DFT results

We ran BLYP on the (010) face of AuGaTe3 [P-1] (6.4 Å thick) (remark: doubtful: it includes the strain energy of another functional's geometry) and found that its surface energy is -0.01 J/m2.
When the (11-20) surface of AgAuCuSn [P3m1] (6.3 Å film) is calculated with r2SCAN+D3(BJ), the work function is 4.36 eV.
We ran r2SCAN on a neutral Cu vacancy in Ca2MgCu2 [P-3m1] (30-atom cell) and found that its density of states within about 0.4 eV of the Fermi level is 0.622 states/eV per atom.
When V_Y^{0} (next to 2 C and 1 N) in Y8C3N [R-3m] (24 atoms per supercell) is calculated with optB86b-vdW, the density of states within about 0.4 eV of the Fermi level is 0.807 states/eV per atom.
When WPtCu [P4/nmm] is calculated with LDA, the density of states within about 0.2 eV of the Fermi level is 0.429 states/eV per atom.
When ordered MgAl1.5In0.5Te4 [Pm] is calculated with PET-OMAD-S (machine-learned potential), the transverse speed of sound in a polycrystal is 1.686 km/s and the elastic Debye temperature is 176.0 K.
When Mo_V^{0} (site 1 of 2) in V2ReMoS8 [Pmm2] (24 atoms per supercell) is calculated with vdW-DF-cx, the density of states within about 0.4 eV of the Fermi level is 0.206 states/eV per atom.
We ran r2SCAN on the (001) face of Ta2NiGe [P21/m] (13.1 Å thick) and found that its surface energy is 2.47 J/m2.
When Nb_Te^{0} in Ag3NbSe2Te2 [Cmm2] (32 atoms per supercell) is calculated with WC, the net spin moment of the cell is 3 μB and the largest spin moment on one atom is 2.198 μB.
We ran PBEsol on Ga_Sn in SrSnF6 [Fm-3m] (1/4 substitution) and found that its net spin moment of the cell is 1 μB and its largest spin moment on one atom is 0.157 μB.
When Pd_Cu in TaRhCu4 [F-43m] (3.12% Pd-doped) is calculated with r2SCAN+SOC, the density of states within about 0.4 eV of the Fermi level is 0.397 states/eV per atom.
We ran PBEsol+DMFT on Cr_Zn in 2H-ZnS (25% Cr-doped) and found that its largest lasting moment of a d shell in the paramagnet is 3.881 μB and its largest instantaneous moment of a d shell is 4.010 μB.
When Nb_V in Cr3Si-type V3Pt (1/24 substitution) is calculated with r2SCAN+SOC (remark: doubtful: it includes the strain energy of another functional's geometry), the substitution energy is 0.31 eV.
When the (110) face of ZrNbMn2 [P4/mmm] (8.7 Å thick) is calculated with LDA, the density of states within about 0.2 eV of the Fermi level is 1.056 states/eV per atom, the spin polarisation near the Fermi level is -36.73 % and the largest spin moment on one atom is 1.716 μB.
We ran r2SCAN on ordered Hf1.25Zr0.75S [Cm] and found that its mean distance from Hf to its 3 nearest neighbours is 2.629 Å and its mean distance from Zr to its 3 nearest neighbours is 2.643 Å.
When Au_Ru in MnRu2As [Fm-3m] (1/16 substitution) is calculated with PBEsol, the density of states within about 0.4 eV of the Fermi level is 0.677 states/eV per atom, the spin polarisation near the Fermi level is 51.19 %, the net spin moment of the cell is 30.16 μB and the largest spin moment on one atom is 3.424 μB.
When V_Ru^{0} (next to 6 Ru, 6 Sc and 2 Ti) in Sc5TiRu6 [Cmmm] (36 atoms per supercell) is calculated with PBEsol, the density of states within about 0.4 eV of the Fermi level is 0.775 states/eV per atom.
We ran PET-MAD-S 1.6 (machine-learned potential) on Hf2CSe MAX phase and found that its energy of formation is -1.33 eV/atom.
When ordered KHfBr0.5Cl2.5 [Amm2] is calculated with PBEsol, the volume is 26.0 Å³/atom.
We ran r2SCAN on the (100) face of SrB2C2 [I4/mcm] (10.8 Å thick) and found that its surface energy is 1.90 J/m2.
We ran PBEsol on the (010) face of YNbN2 [Pnma] (4.9 Å thick) and found that its surface energy is 2.29 J/m2.
We ran HSE06 on V_H^{0} in CsH [P-6m2] (36 atoms per supercell) and found that its calculated widest gap near the Fermi level is 2.304 eV, its calculated gap between filled and empty levels is 0.888 eV, its net spin moment of the cell is 1 μB and its largest spin moment on one atom is 0.016 μB. As measured, CsH (Fm-3m) has a band gap of 4.4 eV (at zero pressure).
We ran r2SCAN on the (10-10) surface of Zr6GeSb2 [P-62m] (19.5 Å film) and found that its surface energy is 1.57 J/m2.
We ran vdW-DF2 on Al8P5BiAs2 [Pm] (remark: doubtful: it includes the strain energy of another functional's geometry) and found that its energy of mixing from Al8P5As3 and Al8P5Bi3 in the Pm structure is 11.90 meV/atom.